With r2SCAN, we obtain for N at the O position in cubic Ba2FeNbO6 (Fm-3m) (1 of 24 replaced) (remark: not the ground state) a net spin moment of the cell of 19 μB and a largest spin moment on one atom of 4.058 μB.

With SCAN+rVV10, we obtain for monoclinic Nb2Pt2Ag5Pd3 (Cm) a calculated band gap of 0.00 eV.

With MS1, we obtain for the orthorhombic Ag2In (010) surface (Pnma) (slab thickness = 4.2 Å) (remark: doubtful: it includes the strain energy of another functional's geometry) a surface energy of 0.75 J/m2.

Calculations on the (110) surface of Sr2ZnPBi (Cmc21) (8.5 Å film) with HSE06 yield an electron affinity of 1.94 eV.